Calculated properties

Calculations on Si at the (11-22)[1-100] symmetric tilt grain boundary in hcp Ru (one solute atom per 0.95 nm²) with r2SCAN (remark: only its sign was checked against measurements; the host has moments that may be an artifact) yield a Rice-Wang strengthening energy per solute atom (positive = strengthening, negative = embrittling), solute in its most stable site on either fracture surface of -1.33 eV and a change in the Griffith work of interfacial separation due to the solute (most stable site on either fracture surface) of -0.23 J m-2.

Calculations on low-density amorphous InGaZnO4 (5.53 g/cm³) with one O atom replaced by F (on the oxygen site formerly bound to gallium at 1.83 Å, zinc at 1.98 and 2.49 Å and indium at 2.16 Å, Fermi energy at the conduction band edge, with respect to ½F2 and ½O2) with HSE06 (relaxed in HSE06) (remark: a learned potential made the glass; not checked against measurements; one site in one model) yield a formation energy of the defect in the +1 charge state of -0.50 eV.

Calculations on the band of the C-H stretch of CH bonded to two C and Hf (8 modes per cell) at the reacting site after the step N-H* + Hf(MeCp)2Me(OMe) → N-Hf(MeCp)2(OMe)* + CH4 on β-Si3N4(0001) with NH2 and NH coverages of 6.0 and 6.0 nm⁻² (simulation cell of 1.5 nm²) with r2SCAN+rVV10 (remark: such values missed their lab check in r2SCAN+rVV10; the product may have lower forms) yield a harmonic vibrational frequency of the band's lowest mode of 3190 cm-1, a highest harmonic frequency in the band of 3246 cm-1, a harmonic wavenumber for polarization perpendicular to the surface of 3211 cm-1 and a harmonic frequency ω as probed by a surface-parallel IR field of 3225 cm-1.

With HISS, we obtain for a-InGaZnO (In:Ga:Zn = 2:3:1) with one O atom replaced by F (at the position of a host O atom formerly bound to In (2.05 Å), In (2.08 Å) and In (2.11 Å)) (remark: a learned potential made the glass; not checked against measurements; one site in one model; the ion has left its site, so it's more like an interstitial near a neutral vacancy) a (+1/-1) CTL below the CBM of -0.62 eV.

With rev-vdW-DF2, we obtain for the reaction Ni(iPr-amd)2* → Ni(CH3CH(CH2)NC(CH3)NCH(CH3)CH3)(iPr-amd)* + H* on Al/Ni-terminated NiAl(110) precovered with 12.2 Al per nm² (1.64 nm² cell, iPr-amd: N,N'-diisopropylacetamidinate) (remark: this method missed its lab check on clean surfaces' barriers; the surface itself rearranges; the clean surface was searched harder than the layer; it binds differently on the clean surface) a transition-state energy relative to that on the clean surface, both referenced to the gas phase of -1.12 eV.

With CCSD(T)//ωB97X-D3(BJ), we obtain for gaseous AuMe2 (name: dimethylgold) (remark: not checked against measurements) a vertical ionization potential of 8.26 eV, an AIE of 7.34 eV, a VEA of 1.79 eV, an EA_adiab of 2.79 eV and a vertical detachment energy of the anion of 3.37 eV.

With r2SCAN on HSE06 geometries, we obtain for the F-vacancy pair (F(O)–Vac(Zn)) in ZnO (zinc oxide) (charge 0, spin 1/2, about C1 symmetry, nucleus: Zn with 4 O at 1.93 to 2.01 Å, 2.01 Å from the atom with the most spin) a quadrupole coupling constant of ⁶⁷Zn of 10.2 MHz and a Voronoi spin population of the atom of 0.014 electrons.

Calculations on an oxygen–silicon divacancy (Vac(O)–Vac(Si)) in alpha-quartz silica in #154 (charge +1, spin 1/2, about C1 symmetry, nucleus: O with 2 Si at 1.71 to 1.72 Å, part of the defect, 2.93 Å from the atom with the most spin) with HSE06 (remark: this charge is never the stable one) yield a principal component of A(¹⁷O) with the smallest absolute value of 0.20 MHz, a ¹⁷O A-tensor eigenvalue of intermediate magnitude of 0.40 MHz, a principal component of A(¹⁷O) with the largest absolute value of -3.17 MHz and a core-polarization contribution to the ¹⁷O isotropic hyperfine coupling constant of 0.74 MHz.

Calculations on CH2CN dissociation into CH2 and CN on the Ni-terminated (100) surface of δ-Ni2Si (lattice axes b < a < c) with harmonic transition-state theory on RPBE//rev-vdW-DF2 yield a 200 °C forward rate constant, log10(k/s⁻¹) of 0.0, a 300 °C forward rate constant, log10(k/s⁻¹) of 2.2, a 400 °C forward rate constant, log10(k/s⁻¹) of 3.7 and a log10 of the reverse rate constant in s⁻¹ at 300 °C, per site at unit coverages of 5.9.

With PBEsol ΔSCF on HSE06 geometries, we obtain for an O atom (bonded to 2 Si at 1.61 to 1.67 Å with an angle of 137°; 3.3 Å from the defect's centre; 0.4 Å into the amorphous SiO2 from the interface) at a Si dangling bond (backed by three Si, a centre of the Pb family) (charge -1; 0.6 Å into the Si from the interface) in a stack of SiO2-covered Si(110) (remark: atoms' shifts narrowly missed their lab check; one small model of the interface) an O 1s chemical shift relative to the same atom in the absence of the defect of -0.49 eV, an initial-state part of the defect-induced O 1s BE shift (same atom, with vs. without the defect) of -0.47 eV and a final-state (screening) contribution to the O 1s binding energy shift relative to the same atom in the defect-free structure of -0.02 eV.

Calculations on an O atom (bonded to 2 In and 2 Zn; 2.51 Å from the defect) at an O vacancy (charge +2; the missing O was bonded to 1 In and 3 Zn; nearest metals Zn at 2.0 Å, Zn at 2.0 Å, Zn at 2.3 Å, In at 2.4 Å and In at 3.3 Å) in amorphous In-Ga-Zn oxide (In:Ga:Zn = 1:1:2) with r2SCAN (remark: not checked against measurements; a learned potential made the glass; includes a lasting rearrangement of the glass; without the cell's charged background, about 0.2 eV higher per unit of positive charge; with the core hole its sign may differ) yield an initial-state O 1s binding energy relative to the average for oxygen in the defect-free film of 0.51 eV and an initial-state chemical shift of the O 1s XPS binding energy from the same atom's defect-free value of 0.83 eV.

With PBEsol ΔSCF on HSE06 geometries, we obtain for an Al atom (bonded to 3 O at 1.79 to 1.84 Å and 1 Al at 2.62 Å; 1.5 Å from the defect's centre; 4.7 Å into the amorphous Al2O3 from the interface) at an O vacancy (charge 0; 5.2 Å into the amorphous Al2O3 from the interface) in a stack of amorphous ZrO2 film on amorphous Al2O3 (remark: atoms' shifts narrowly missed their lab check; one small model of the interface; the frozen core made Al's shifts 12% off in test molecules) an Al 2p chemical shift relative to the same atom in the absence of the defect of -0.99 eV, an initial-state part of the defect-induced Al 2p BE shift (same atom, with vs. without the defect) of -0.36 eV and a final-state (screening) contribution to the Al 2p binding energy shift relative to the same atom in the defect-free structure of -0.63 eV.

Calculations on bond scission in SiHBr* yielding SiH* + Br* on Si-terminated TiSi(210) (axes chosen so that b < c < a) with harmonic transition-state theory on RPBE//rev-vdW-DF2 yield a 200 °C forward rate constant, log10(k/s⁻¹) of 11.1, a 300 °C forward rate constant, log10(k/s⁻¹) of 11.4, a 400 °C forward rate constant, log10(k/s⁻¹) of 11.6 and a log10 of the reverse rate constant in s⁻¹ at 300 °C, per site at unit coverages of 10.8.

With PBEsol on HSE06 geometries, we obtain for a Ta interstitial defect (Ta(i)) in monoclinic hafnium oxide in #14 (charge -2, spin 1/2, about C1 symmetry, nucleus: Hf with 7 O at 2.11 to 2.27 Å, 3.23 Å from the atom with the most spin) (remark: hardly checked against measurements for such a metal; this charge is never the stable one; the orbital term is left out, and may be large; the isotropic part lacks core polarization) an isotropic hyperfine coupling constant of ¹⁷⁷Hf of 0.92 MHz and a dipolar ¹⁷⁷Hf hyperfine coupling constant T (A∥ = a_iso + 2T) of 3.72 MHz.

Calculations on polar orthorhombic (Pca21) ZrO2 with Ga on 12.5% of the cation sites and F on 6.25% of the anion sites (stress-free, one quasi-random Zr28Ga4O60F4 cell, single domain, axis 1 the long one and 3 along the polarization as counted from fluorite) with HSE06 (remark: not checked against measurements) yield a C44 of 73 GPa, a C55 of 19 GPa and a C66 of 62 GPa.

Calculations on the dissociation of adsorbed Ta(CH3)3Cl into adsorbed Ta(CH3)2Cl and CH3 on the Al-terminated Al3Ta(110) surface with r2SCAN+rVV10//rev-vdW-DF2 (remark: this method puts whole depositions too far uphill) yield a ΔEr (each adsorbed species calculated separately) of 0.29 eV.

With PBE0-D3(BJ)//ωB97X-D3(BJ), we obtain for the gas-phase dissociative ionization e⁻ + TaCl3(NMe2) → TaCl3 + NMe2⁺ + 2 e⁻ (remark: not checked against measurements; a ground state's spin is unsure; the ion is taken intact, though it has a lower isomer) a thermodynamic threshold energy at 0 K of 12.48 eV.

With r2SCAN+rVV10, we obtain for wurtzite ZnO with Ca on 41.7% of the cation sites (stress-free, one quasi-random Zn28Ca20O48 cell) an average volume per cation of 27.07 Å3, a c/a of 1.443 and an average internal parameter u of 0.4183.

With r2SCAN ΔSCF on r2SCAN+rVV10 geometries, we obtain for a Si atom (bonded to N and 3 C; one of 2 alike) of intact adsorbed SiMe3(NHSiMe3) on bare (001) surface of C54-TiSi2 (adsorbed at an areal density of 0.64/nm²) (remark: not checked against measurements; the thin slab distorts; the surface is metastable, as it has a lower form; a bond of the surface opens) an initial-state part of the Si 2p3/2 shift (relative to Si bonded to N and 3 C in gaseous SiMe3(NHSiMe3), after adding the adsorbate-free surface's work function) of 0.94 eV.

Calculations on ZrNi2Al5 in #139 (J ⟂ [010] within the (101) surface plane, single crystal, Fuchs-Sondheimer-type diffuse surfaces with p = 0) with r2SCAN + a Boltzmann size-effect model (remark: not checked against measurements; its bulk resistivity comes from a calculation that missed its lab check) yield a ρ(295 K) of a square wire, w = h = 5 nm of 111 μΩ-cm, a ρ(295 K) of a square wire, w = h = 10 nm of 68.0 μΩ-cm and a ρ(295 K) of a square wire, w = h = 20 nm of 46.1 μΩ-cm.

With r2SCAN+rVV10, we obtain for one NH3 molecule in hydrogenated amorphous silicon carbonitride (SiCN:H) with 39% H (modelled as Si36N22C28H54) (at one cell's lowest site, centred 0.33 Å from the nearest atom of the undisturbed glass, closest contact N to Si 1.80 Å, at rest) (remark: the glass is a bond-switching model; bonds of the glass change) a 7th highest harmonic eigenfrequency of the guest with the glass immobilised of 1020 cm-1, a 8th highest harmonic eigenfrequency of the guest with the glass immobilised of 940 cm-1, a 9th highest harmonic eigenfrequency of the guest with the glass immobilised of 630 cm-1, a 10th highest harmonic eigenfrequency of the guest with the glass immobilised of 540 cm-1, a 11th highest harmonic eigenfrequency of the guest with the glass immobilised of 250 cm-1 and a 12th highest harmonic eigenfrequency of the guest with the glass immobilised of 190 cm-1.

Calculations on a Ga atom (neighbours O at 1.88, 1.88 and 1.90 Å; H at 1.57 Å; nearest metal In at 2.98 Å; 1.57 Å from the defect) at an O vacancy holding one H (charge +1; as H on metal; the missing O was bonded to 3 In and 1 Ga; nearest metals Ga at 1.8 Å, In at 2.4 Å, In at 2.5 Å, In at 2.5 Å and Ga at 3.6 Å) in non-crystalline In–Ga–Zn oxide with [In]:[Ga]:[Zn] = 2:1:2 with r2SCAN (remark: such values missed their lab check; a learned potential made the glass) yield a ⁷¹Ga NMR quadrupolar coupling parameter C_Q of -17.2 MHz and a η (EFG) of 0.47.

With HSE06, we obtain for Sb on Y's site in YAl3N4 in Cm (an ordered alloy) (remark: a charge may not be stable; the host's gap may be too narrow) a (+2/+1) CTL above the VBM of 2.63 eV, a (+2/+1) CTL below the CBM of 1.11 eV, a (+1/0) CTL above the VBM of 2.74 eV and a donor ionization energy (+1/0) of 1.00 eV.

Calculations on a short-circuited metal-ferroelectric-metal capacitor with (001)-oriented Pca21 ZrO2 and RuAl(110) electrodes (8 cation layers, mismatch taken up by straining the CsCl-type RuAl, abrupt interfaces, no domain walls, P = 0 taken at cubic fluorite) with spin-polarized r2SCAN+rVV10 on geometries relaxed without spin (remark: the same calculation in r2SCAN+rVV10 missed its lab check; includes any change in the interface's bonding) yield a switching-induced shift of the electron injection barrier (P away from minus toward the electrode) of -0.19 eV.